According to r2SCAN+rVV10, a short-circuited Pt(111)/Hf0.5Zr0.5O2(111)/Pt(111) capacitor with the film in the ferroelectric Pca2_1 phase (8-cation-layer ordered-alloy film, fcc Pt coherently strained to it, single domain, atomically abrupt interfaces, cubic fluorite as the polarization reference, P pointing from layer 1 to the last layer) (remark: not checked against measurements; an electrode reconstructed) has an out-of-plane polar cation–anion displacement in cation layer 1 of 0.13 Å, an out-of-plane polar cation–anion displacement in cation layer 2 of 0.17 Å, an out-of-plane polar cation–anion displacement in cation layer 3 of 0.17 Å, an out-of-plane polar cation–anion displacement in cation layer 4 of 0.17 Å, an out-of-plane polar cation–anion displacement in cation layer 5 of 0.17 Å and an out-of-plane polar cation–anion displacement in cation layer 6 of 0.17 Å.

At the r2SCAN+rVV10 level, a short-circuited V(111)/HfO2(111)/V(111) capacitor with the film in the ferroelectric Pca2_1 phase (6 metal-cation planes, bcc V coherently strained to the film, abrupt and single-domain, polarization relative to the cubic fluorite phase, counting from the interface the polarization points away from) (remark: not checked against measurements; an electrode reconstructed) shows an out-of-plane polar cation–anion displacement in cation layer 1 of 0.17 Å, an out-of-plane polar cation–anion displacement in cation layer 2 of 0.18 Å, an out-of-plane polar cation–anion displacement in cation layer 3 of 0.18 Å, an out-of-plane polar cation–anion displacement in cation layer 4 of 0.18 Å, an out-of-plane polar cation–anion displacement in cation layer 5 of 0.17 Å and an out-of-plane polar cation–anion displacement in cation layer 6 of 0.18 Å.